Calculated properties

formula; system; theory; remark; maximum possible log10 k∞ at 200 °C, k∞ in s⁻¹; maximum possible log10 k∞ at 300 °C, k∞ in s⁻¹; maximum possible log10 k∞ at 400 °C, k∞ in s⁻¹
gas-phase reaction Zr(SiMe3)(NMe2)3 → Zr(NMe2)3 + SiMe3; -; a collision-limit estimate on ωB97M-V//PBE0-D3(BJ); not checked against measurements; -10.2; -5.0; -1.3
gas-phase reaction RhCp(cod) → RhCp + cod; cod: 1,5-cyclooctadiene; a collision-limit estimate on ωB97M(2)//PBE0-D3(BJ); not checked against measurements; -23.6; -16.0; -10.6
gas-phase reaction SnCl3I → SnCl3 + I; -; a collision-limit estimate on ωB97M-V//PBE0-D3(BJ); not checked against measurements; -8.0; -3.7; -0.6
gas-phase reaction Ta(NtBu)Me3 → Ta(NtBu)Me2 + Me; -; a collision-limit estimate on CCSD(T)//PBE0-D3(BJ); not checked against measurements; -18.5; -12.0; -7.5
gas-phase reaction Ge(NMe2) → Ge + NMe2; -; a collision-limit estimate on ωB97M(2)//PBE0-D3(BJ); not checked against measurements; -17.9; -11.8; -7.6
gas-phase reaction SeH → Se + H; -; a collision-limit estimate on ωB97M-V//PBE0-D3(BJ); not checked against measurements; -19.3; -13.3; -9.0
gas-phase reaction RuCp(allyl)(CO) → RuCp(allyl) + CO; -; a collision-limit estimate on PBE0-D3(BJ); not checked against measurements; -6.0; -1.8; 1.2
gas-phase reaction B(NMe2)2(OH) → B(NMe2)2 + OH; -; a collision-limit estimate on PBE0-D3(BJ); not checked against measurements; -44.2; -33.3; -25.6